ZnTe (space group F-43m) doped with N to 1.1×10²¹ cm⁻³ (6.25% substitution of Te), periodically repeated neutral impurity, at the pure host's r2SCAN+rVV10 lattice constants, SOC not included by TASK on r2SCAN geometries (remark: not checked against measurements) → impurity potential seen by holes 0.23 eV from EV at a crystal momentum transfer of 0.73 Å⁻¹ (rms matrix element × V_cell) 72 eV Å³